DFT results

Calculations on P_{Si} in silicon dichloride (space group Pnma, no. 62) (1 in every 8 substituted) with r²SCAN+D3(BJ) (remark: doubtful) yield a total spin magnetic moment of the cell of 0.333 Bohr magnetons and a largest atomic spin magnetic moment of 0.026 Bohr magnetons.

Calculations on S_{Cl} in potassium hexachloromanganate(IV) (space group Fm-3m, no. 225) (1 in every 24 substituted) with DFT-HSE06 yield a total spin magnetic moment of the cell of 13 Bohr magnetons and a largest atomic spin magnetic moment of 3.276 Bohr magnetons.

Calculations on Ga_{Ge} in stannite-type copper cobalt germanium sulfide (1 in every 4 substituted) with DFT-r2SCAN (remark: not the ground state; doubtful: the moment doesn't fit the electron count, so bands are partly filled on this k-mesh) yield a total spin magnetic moment of the cell of 11.78 Bohr magnetons and a largest atomic spin magnetic moment of 2.319 Bohr magnetons.

With PBEsol+SOC, we obtain for Co_{Li} in NaLiZnO2 (space group C2/m, no. 12) (1 in every 6 substituted) a total spin magnetic moment of the cell of 2.07 Bohr magnetons, a largest atomic spin magnetic moment of 1.968 Bohr magnetons and a maximum magnitude of the site-projected orbital moment of 0.147 Bohr magnetons.

With r²SCAN+rVV10, we obtain for Ni_{Cu} in BaCuPS4 (space group I-4, no. 82) (1 in every 4 substituted) a total spin magnetic moment of the cell of 1 Bohr magnetons and a largest atomic spin magnetic moment of 0.769 Bohr magnetons.

With DFT-PBEsol, we obtain for P substituting for Zn in ilmenite-type ZnSnO3 (space group R-3) (25% P) a total spin magnetic moment of the cell of 0.967 Bohr magnetons and a largest atomic spin magnetic moment of 0.152 Bohr magnetons.

With WC, we obtain for V_{I}^× in a sheet of YInI6 (supercell of 32 atoms) a total spin magnetic moment of the cell of 1 Bohr magnetons and a largest atomic spin magnetic moment of 0.337 Bohr magnetons.

Calculations on S substituting for Cl (site 2 of 2) in Fr2AsCl5 (space group I4mm) (1 in 20) with DFT-PBEsol yield a total spin magnetic moment of the cell of 1 Bohr magnetons and a largest atomic spin magnetic moment of 0.207 Bohr magnetons.

With PBEsol+SOC, we obtain for Mo_{Sb} in double perovskite Ba2YSbO6 (space group Fm-3m, no. 225) (1 in every 4 substituted) a total spin magnetic moment of the cell of 0.993 Bohr magnetons, a largest atomic spin magnetic moment of 0.722 Bohr magnetons and a maximum magnitude of the site-projected orbital moment of 0.282 Bohr magnetons.

Calculations on V_{H}^× (site 3 of 3) in NaH3O2 (space group Pbca, no. 61) (supercell of 48 atoms) with rVV10 yield a total spin magnetic moment of the cell of 1 Bohr magnetons.

Calculations on Cd substituting for Tl in LuTlS2 (space group R-3m) (1 in 7) with WC (remark: doubtful) yield a total spin magnetic moment of the cell of 0.404 Bohr magnetons and a largest atomic spin magnetic moment of 0.170 Bohr magnetons.

With AM05, we obtain for Ca_{i}^× in CaRuO4 (space group I41, no. 80) (supercell of 24 atoms) a total spin magnetic moment of the cell of 0.058 Bohr magnetons and a largest atomic spin magnetic moment of 0.221 Bohr magnetons.

Calculations on Bi_{Mn} in quadruple perovskite CaCu3Mn4O12 (space group Im-3, no. 204) (1 in every 8 substituted) with WC yield a total spin magnetic moment of the cell of 15.97 Bohr magnetons and a largest atomic spin magnetic moment of 2.568 Bohr magnetons.

Calculations on V_{Cd}^× (site 5 of 8) in ordered CdS0.375Se0.625 (space group P3m1, no. 156) (supercell of 48 atoms) with DFT-PBEsol (remark: doubtful: the moment doesn't fit the electron count, so bands are partly filled on this k-mesh) yield a total spin magnetic moment of the cell of 0.691 Bohr magnetons and a largest atomic spin magnetic moment of 0.093 Bohr magnetons.

Calculations on V_{Mg}^× in MgCdHg2Se4 (space group P3m1, no. 156) (supercell of 32 atoms) with MS1 (remark: doubtful: the moment doesn't fit the electron count, so bands are partly filled on this k-mesh) yield a total spin magnetic moment of the cell of 0.800 Bohr magnetons and a largest atomic spin magnetic moment of 0.107 Bohr magnetons.

Calculations on N substituting for O (site 2 of 3) in BaWO4 (space group P21/m) (1 in 16) with PBEsol+SOC yield a total spin magnetic moment of the cell of 0.999 Bohr magnetons, a largest atomic spin magnetic moment of 0.425 Bohr magnetons and a maximum magnitude of the site-projected orbital moment of 0.010 Bohr magnetons.

Calculations on V_{S}^× (site 4 of 4) in TiSnS4 (space group P-3m1, no. 164) (supercell of 36 atoms) with rVV10 (remark: doubtful: the moment doesn't fit the electron count, so bands are partly filled on this k-mesh) yield a total spin magnetic moment of the cell of 1.656 Bohr magnetons and a largest atomic spin magnetic moment of 0.466 Bohr magnetons.

With AM05, we obtain for P_{N} in cerium nitride (space group Fm-3m, no. 225) (25% P-doped) (remark: doubtful) a total spin magnetic moment of the cell of 0.001 Bohr magnetons.

With r²SCAN+rVV10, we obtain for Li substituting for Ge in GeSe2 (space group I-42d) (1 in 10) a total spin magnetic moment of the cell of 3 Bohr magnetons and a largest atomic spin magnetic moment of 0.308 Bohr magnetons.

Calculations on Nb_{Si} (site 3 of 5) in silicon carbide (space group P3m1, no. 156) (1 in every 35 substituted) with vdW-DF-cx yield a total spin magnetic moment of the cell of 1 Bohr magnetons and a largest atomic spin magnetic moment of 0.541 Bohr magnetons.

Calculations on Ta_{Hf} in β-hafnium molybdate (1 in every 4 substituted) with DFT (LDA) (remark: doubtful: the moment doesn't fit the electron count, so bands are partly filled on this k-mesh) yield a total spin magnetic moment of the cell of 0.879 Bohr magnetons and a largest atomic spin magnetic moment of 0.200 Bohr magnetons.

Calculations on Au substituting for Al in Mn2CoAl (space group F-43m) (25% Au) with DFT-PBEsol (remark: doubtful: the moment doesn't fit the electron count, so bands are partly filled on this k-mesh) yield a total spin magnetic moment of the cell of 6.242 Bohr magnetons and a largest atomic spin magnetic moment of 2.736 Bohr magnetons.

With HISS, we obtain for N_{Se} in a sheet of SbSeCl (1 in every 10 substituted) (remark: doubtful) a total spin magnetic moment of the cell of 1 Bohr magnetons.

With DFT (LDA), we obtain for Ga substituting for Te in SnTeS4 (space group Pmn21) (1 in 4) (remark: doubtful) a total spin magnetic moment of the cell of 0.000 Bohr magnetons and a largest atomic spin magnetic moment of 0.000 Bohr magnetons.

Calculations on a neutral Ba vacancy in Ba2ScTaO6 (space group P4/mmm) (30-atom cell) with DFT-PBEsol (remark: doubtful) yield a total spin magnetic moment of the cell of 0.311 Bohr magnetons and a largest atomic spin magnetic moment of 0.048 Bohr magnetons.

With optPBE-vdW, we obtain for Br_{S} in Ni5GeS2 (space group I4/mmm, no. 139) (1 in every 8 substituted) (remark: doubtful) a total spin magnetic moment of the cell of 0.002 Bohr magnetons.

Calculations on Cu_{i}^× in chromium sulfide chloride (space group Pmmn, no. 59) (supercell of 24 atoms) with MS-B86bl yield a total spin magnetic moment of the cell of 25 Bohr magnetons and a largest atomic spin magnetic moment of 3.133 Bohr magnetons.

Calculations on C_{N} in LiCa2NSe (space group P4/mmm, no. 123) (1 in every 8 substituted) with DFT-PBEsol yield a total spin magnetic moment of the cell of 1 Bohr magnetons and a largest atomic spin magnetic moment of 0.458 Bohr magnetons.

With vdW-DF2, we obtain for Pd_{Cu} in Co4NiCu (space group P-6, no. 174) (1 in every 6 substituted) (remark: doubtful) a total spin magnetic moment of the cell of 42.18 Bohr magnetons.

With DFT-PBEsol, we obtain for Cd_{Tl} in cubic perovskite MgTlF3 (1 in every 8 substituted) a total spin magnetic moment of the cell of 1 Bohr magnetons and a largest atomic spin magnetic moment of 0.486 Bohr magnetons.

With DFT-PBEsol, we obtain for Cl substituting for S in pyrite-type RuS2 (space group Pa-3) (1 in 16) (remark: doubtful: the moment doesn't fit the electron count, so bands are partly filled on this k-mesh) a total spin magnetic moment of the cell of 0.530 Bohr magnetons and a largest atomic spin magnetic moment of 0.136 Bohr magnetons.

With DFT-PBEsol, we obtain for Bi_{Pb} in Pb3Zn3V2TeO14 (space group P321, no. 150) (1 in every 6 substituted) a total spin magnetic moment of the cell of 0.917 Bohr magnetons and a largest atomic spin magnetic moment of 0.258 Bohr magnetons.